With HSE06 on r2SCAN+rVV10 geometries, we obtain for polar α-In2Se3-type monolayer Ga2Te3 covered with a monolayer of GaS (2×2 on √3×√3 cells, rotated by 30°, the polar layer strained to fit, the polar layer's dipole towards GaS, which lies on its fourfold side) (remark: not checked against measurements) a conduction band offset (GaS's edge minus the polar layer's) of 0.369 eV and a conduction band edge of GaS relative to the vacuum below the polar layer of -4.468 eV.
With rev-vdW-DF2, we obtain for 1L-PtS2 on polar 1L-CuBiP2S6 (√3×√3 on 1×1 cells, rotated by 30°, the polar layer strained to fit, the polar layer's dipole towards PtS2, which lies on its side with the Cu) (remark: not checked against measurements) a conduction band offset (PtS2's edge minus the polar layer's) of -0.800 eV and a conduction band edge of PtS2 relative to the vacuum below the polar layer of -4.907 eV.